Calculated properties

| Formula | Space group | Theory | Shear modulus [GPa] | Young modulus [GPa] |
|---|---|---|---|---|
| RbSrSb | P4/nmm | r2SCAN+rVV10 | 8 | 20 |
| Th9In2As8 | R-3m | r2SCAN | 48 | 125 |
| Ti2Bi | I4_1/acd | r2SCAN | 31 | 81 |
| CsBaMgF5 | P4/nmm | r2SCAN+rVV10 | 27 | 70 |
| Zr3Zn3N | Fd-3m | r2SCAN | 87 | 215 |
| Ca2NiRu2 | R-3m | PBEsol | 22 | 58 |
| Mg2HfTi2CN4 | R3m | PBEsol | 157 | 378 |
| LuHf2Pt3Sn2Bi | C222_1 | r2SCAN | 63 | 162 |
| RhPt | R-3m | r2SCAN | 111 | 295 |
| SrPdSnSe2S2 | P4/nbm | r2SCAN | 15 | 38 |
| nickel(II) metavanadate (NiV2O6) | C2/c | r2SCAN+U | 36 | 93 |
| Sc4SeS2 | R-3m | r2SCAN | 47 | 119 |
| Ti6GaC5Sb | P3m1 | r2SCAN | 127 | 308 |
| Cd3Zn2TeSe4 | Imm2 | r2SCAN+rVV10 | 19 | 51 |
| Na2PdPtCuAg | P-1 | r2SCAN | 40 | 104 |
| Pd4Pt4Bi | I4/mmm | r2SCAN+rVV10 | 49 | 138 |